According to transition-state theory on rev-vdW-DF2//r²SCAN+rVV10, the reaction MoH(C5H5)2* + H2 → MoH2(C5H5)* + CpH on amorphous HfO2 with 6.7 OH per nm² after the reaction O-H* + MoCp2H2 → O-MoH(C5H5)2* + H2 (1.19 nm² periodic slab, gas held at 10 Pa) (remark: not checked against measurements; a lower path may exist; one patch of a glass that a learned potential made; the reference surface relaxed to a lower form; with estimated vibrations) has a log10 of the net turnover frequency in s⁻¹ at 150 °C, neglecting competing reactions of -15.5, a log10 of the net turnover frequency in s⁻¹ at 250 °C, neglecting competing reactions of -11.7, a log10 of the net turnover frequency in s⁻¹ at 350 °C, neglecting competing reactions of -9.2 and a log10 of the net turnover frequency in s⁻¹ at 450 °C, neglecting competing reactions of -7.3.

At the transition-state theory on r²SCAN+rVV10 level, the reaction Ru(acac)3 → Ru(acac)2* + acac* (Ru(acac)3 = tris(acetylacetonato)ruthenium) at a full inhibitor layer of aniline (bound by aniline → C6H6N* + ½ H2; 1.9 per nm²) on bare Ru(0001) (1.57 nm² cell, gas at 10 Pa) (remark: not checked against measurements; an unconfirmed saddle; with estimated vibrations) shows a lg(A/s⁻¹) for the forward reaction of the adsorbed reactant, T = 250 °C of 8.6 and a log10 of the surface reaction rate constant relative to the adsorbed state, k in s⁻¹, T = 250 °C of -1.5.

According to transition-state theory on optB88-vdW//r²SCAN+rVV10, the reaction [C4H9S]* + TiI4 → I* + [C4H9S]TiI3 at a full inhibitor layer of butanethiol (bound by BuSH → C4H9S* + ½ H2; 6.1 per nm²) on bare (111) face of copper (1.48 nm² periodic slab, gas held at 10 Pa) (remark: not checked against measurements; a higher saddle may lie on the way; an inhibitor lifts off the surface, over an unknown barrier; from a constrained structure, not a true saddle; includes a rearrangement of the surface; the separated products may be too high; the top may be a constrained point on the way into the layer; with estimated vibrations) has a log10 of the net turnover frequency in s⁻¹ at 250 °C, neglecting competing reactions of -15.0, a log10 of the net turnover frequency in s⁻¹ at 400 °C, neglecting competing reactions of -11.8 and a log10 of the net turnover frequency in s⁻¹ at 550 °C, neglecting competing reactions of -9.7.

At the RPBE//r²SCAN+rVV10 level, the reaction Cu(dmap)2 → C10H23CuN2O2* + H* (by C-H scission, with the H going to the surface's N; Cu(dmap)2 = bis(1-dimethylamino-2-propoxo)copper) on pristine (100) surface of TiN (slab cell with a surface area of 1.78 nm²) (remark: not checked against measurements) shows a ΔE_rxn (separated reactants → adsorbed products) of 0.33 eV.

At the r²SCAN+rVV10 level, the reaction [C4H12NSi]* + Mo(MeCp)(CO)2(NO) → [C4H12NSi]Mo(MeCp)(CO)(NO)* + CO (Mo(MeCp)(CO)2(NO) = dicarbonyl(methylcyclopentadienyl)(nitrosyl)molybdenum) at a full inhibitor layer of bis(dimethylamino)dimethylsilane (bound by SiMe2(NMe2)2 + H* → SiC4H12N* + C2H7N; 2.1 per nm²), less one molecule per cell, on amorphous SiO2 with 4.1 OH per nm² (1.45 nm² cell) (remark: not checked against measurements; an unconfirmed saddle; one patch of a glass that a learned potential made; the reference layer relaxed to a lower form; the slab has a lower form) shows a transition-state energy relative to the separated reactants of 1.45 eV and an activation energy from the adsorbed state of 2.22 eV.

At the rev-vdW-DF2//r²SCAN+rVV10 level, the reaction [C4H9S]* + WCl5 → Cl* + [C4H9S]WCl4 at a full inhibitor layer of butanethiol (bound by BuSH → C4H9S* + ½ H2; 6.1 per nm²) on bare (110) face of tungsten (slab cell with a surface area of 1.48 nm²) (remark: not checked against measurements; a higher saddle may lie on the way; an inhibitor lifts off the surface, over an unknown barrier; includes a rearrangement of the surface; the top may be a constrained point on the way into the layer) shows a transition-state energy relative to the separated reactants of 1.69 eV.

According to rev-vdW-DF2//r²SCAN+rVV10, the reaction [C2H3O2]* + MoCp2H2 → H* + [C2H3O2]MoH(C5H5)2 (MoCp2H2 = bis(cyclopentadienyl)dihydridomolybdenum) at a full inhibitor layer of acetic acid (bound by AcOH + NH2* → C2H3O2* + NH3; 4.3 per nm²), less one molecule per cell, on a-Si3N4 with 4.3 NH2/nm² and 4.3 NH/nm² (slab cell with a surface area of 1.16 nm²) (remark: not checked against measurements; its edge-sharing tetrahedra may be unusually reactive; one patch of a glass that a learned potential made; the slab has a lower form) has a ΔE_rxn (separated reactants → adsorbed products) of 0.49 eV and an overall energy change of reaction from isolated reactants to isolated products of 1.33 eV.

At the transition-state theory on rev-vdW-DF2//r²SCAN+rVV10 level, the reaction C8H17S* + H2 → OctSH + H* at a full inhibitor layer of 1-octanethiol (bound by OctSH → C8H17S* + ½ H2; 5.9 per nm²) on bare (110) face of molybdenum (1.54 nm² periodic slab, gas held at 10 Pa) (remark: r2SCAN+rVV10 missed its lab check on layers' densities and losses) shows an Arrhenius-form activation energy for release of the gaseous product from the surface at 250 °C of 2.31 eV and a log10 of the first-order rate constant for desorption of the gaseous product in s⁻¹ at 250 °C of -1.0.

At the transition-state theory on HSE06-D3(BJ)//r²SCAN+rVV10 level, the reaction N-H* + MoCl5 → N-MoCl4* + HCl on (2×1)-reconstructed Si(100) with each dimer capped by one NH2 and one H (NH2 groups all on the same side of the row) (1.18 nm² periodic slab, gas held at 10 Pa) (remark: r2SCAN+rVV10 missed its lab check on sticking probabilities; a higher saddle may lie on the way; other bonds change too; the adsorbed by-product has given its proton to another atom; the saddle covers only part of the step; the saddle may be that of another motion) shows a base-10 logarithm of the reverse rate coefficient in s⁻¹ at 250 °C of 4.8.